Computed values

We ran MACE-MPA-0 (machine-learned potential) on the (010) surface of HfTiO4 (Pc) (14.8 Å film) and found that its surface formation energy is 1.23 J/m². When the Ru2GeSi(001) surface (P21) (9.5 Å slab) is calculated with MS2 (remark: doubtful: it includes the strain energy of another functional's geometry), the surface formation energy is 2.59 J/m². When the (11-20) surface of AlVC2 (P63mc) (8.2 Å film) is calculated with revPBE (remark: doubtful: it includes the strain energy of another functional's geometry), the surface formation energy is 1.97 J/m². We ran rVV10 on the BiPd(11-20) surface (P63/mmc) (8.5 Å slab) (remark: doubtful: it includes the strain energy of another functional's geometry) and found that its surface formation energy is 0.91 J/m². When the B1 cadmium selenide(001) surface (11.5 Å slab) is calculated with PW91 (remark: doubtful: it includes the strain energy of another functional's geometry), the surface formation energy is 0.22 J/m². We ran DFT (PBE) on the Zn5S4Te(100) surface (I-4m2) (7.9 Å slab) and found that its surface formation energy is 0.32 J/m². When a (110) slab of cadmium telluride (CdTe) (11.4 Å slab) is calculated with vdW-DF (remark: doubtful: it includes the strain energy of another functional's geometry), the surface formation energy is 0.29 J/m². We ran PET-OMat-S (machine-learned potential) on a (001) slab of galena (lead sulphide) (5.9 Å slab) and found that its surface formation energy is 0.09 J/m². When the W2Cr5(110) surface (C2/m) (12.0 Å slab) is calculated with optB88-vdW (remark: doubtful: it includes the strain energy of another functional's geometry), the surface formation energy is 3.47 J/m². We ran DFT (PBEsol) on the CaF2-type cobalt disilicide(111) surface (15.3 Å slab) and found that its surface formation energy is 1.73 J/m². In the lab, Cr (bcc, Im-3m) shows a mean surface energy of 2.2 J/m². When a (110) slab of chromium metal (Cr) (Im-3m) (10.1 Å slab) is calculated with RPBE (remark: doubtful: it includes the strain energy of another functional's geometry), the surface formation energy is 3.04 J/m². We ran PET-OMAD-S (machine-learned potential) on the GaAlPSb(11-20) surface (R3m) (4.2 Å slab) and found that its surface formation energy is 0.51 J/m². When the TaNbSe8(100) surface (P422) (6.0 Å slab) is calculated with DFT (LDA) (remark: doubtful: it includes the strain energy of another functional's geometry), the surface formation energy is 0.27 J/m². When the (11-20) surface of InScO3 (R3c) (8.2 Å film) is calculated with MACE-MPA-0 (machine-learned potential), the surface formation energy is 1.31 J/m². When a (110) slab of tungsten diphosphide (WP2) (C2/m) (5.8 Å slab) is calculated with DFT (PBEsol), the surface formation energy is 1.60 J/m². We ran DFT (LDA) on the AlCu(11-20) surface (R-3m) (8.2 Å slab) (remark: doubtful: it includes the strain energy of another functional's geometry) and found that its surface formation energy is 1.63 J/m². We ran DFT (r2SCAN) on the (010) surface of TiIrSi2 (Pmc21) (9.3 Å film) (remark: doubtful: it includes the strain energy of another functional's geometry) and found that its surface formation energy is 1.64 J/m². When the CuBiOTe(100) surface (P4/nmm) (6.1 Å slab) is calculated with MACE-MPA-0 (machine-learned potential), the surface formation energy is 0.31 J/m². When the 6R-calcium disilicide(11-20) surface (R-3m) (5.8 Å slab) is calculated with RPBE (remark: doubtful: it includes the strain energy of another functional's geometry), the surface formation energy is 0.73 J/m². We ran revPBE on the MnCoPdNi(110) surface (Pmm2) (8.5 Å slab) (remark: doubtful: it includes the strain energy of another functional's geometry) and found that its surface formation energy is 1.61 J/m². We ran DFT (PBEsol) on the (110) surface of MgSnP2 (I-42d) (4.2 Å film) (remark: doubtful: it includes the strain energy of another functional's geometry) and found that its surface formation energy is 0.68 J/m². We ran DFT (PBE) on the (110) surface of zinc-blende HgSe (F-43m) (8.9 Å film) and found that its surface formation energy is 0.11 J/m². When the Zr2O2STe(100) surface (P21) (5.8 Å slab) is calculated with DFT (PBE) (remark: doubtful: it includes the strain energy of another functional's geometry), the surface formation energy is 0.69 J/m². When the W4Mo(010) surface (Fmmm) (4.5 Å slab) is calculated with revPBE (remark: doubtful: it includes the strain energy of another functional's geometry), the surface formation energy is 3.10 J/m². We ran r²SCAN+SOC on the InAlNSb(11-20) surface (P3m1) (3.9 Å slab) (remark: doubtful: it includes the strain energy of another functional's geometry) and found that its surface formation energy is 0.19 J/m². When the (001) surface of NbW2 (I4/mmm) (9.7 Å film) is calculated with DFT (PBEsol) (remark: doubtful: it includes the strain energy of another functional's geometry), the surface formation energy is 4.63 J/m². When the (001) surface of WGe2 (I4/mmm) (8.3 Å film) is calculated with DFT (PBEsol) (remark: doubtful: it includes the strain energy of another functional's geometry), the surface formation energy is 1.76 J/m². We ran DFT (PBE) on the W2Mo3(100) surface (C2/m) (12.8 Å slab) (remark: doubtful: it includes the strain energy of another functional's geometry) and found that its surface formation energy is 3.13 J/m². When the (010) surface of TiGeO4 (Cmmm) (16.1 Å film) is calculated with MACE-MPA-0 (machine-learned potential), the surface formation energy is 0.82 J/m². Experimentally, In (I4/mmm) has a mean surface energy of 0.674 J/m² (high temperature, near melting point). When the bcc indium(110) surface (10.5 Å slab) is calculated with DFT (PBEsol), the surface formation energy is 0.44 J/m². We ran DFT (LDA) on the (010) surface of Sb2Te3 (Immm) (6.2 Å film) (remark: doubtful: it includes the strain energy of another functional's geometry) and found that its surface formation energy is 0.38 J/m². When the VNbS4(100) surface (Cmmm) (12.3 Å slab) is calculated with SevenNet-0 (machine-learned potential), the surface formation energy is 0.20 J/m².